Nb3Cr (Fm-3m, no. 225), (110) face, 9.0 Å film by hybrid DFT (HSE06) -> density of states within about 0.2 eV of the Fermi level 0.883 states/eV per atom
Sr4Cu2Al3 (C2/m, no. 12), (110) face, 11.7 Å film by hybrid DFT (HSE06) -> density of states within about 0.2 eV of the Fermi level 0.510 states/eV per atom
FeCoNi3 (R3m, no. 160) by DFT-PBEsol -> density of states within about 0.2 eV of the Fermi level 1.032 states/eV per atom, spin polarisation near the Fermi level -62.90 %, shear modulus (Hill average) 106.9 GPa, Young's modulus (Hill average) 276.2 GPa, elastic constant C11 392.8 GPa, elastic constant C12 152.1 GPa
orthorhombic perovskite lanthanum vanadium trioxide, (100) face, 11.0 Å film by EV93 (remark: not the ground state) -> density of states within about 0.2 eV of the Fermi level 0.518 states/eV per atom, spin polarisation near the Fermi level 100 %, largest spin moment on one atom 1.785 μB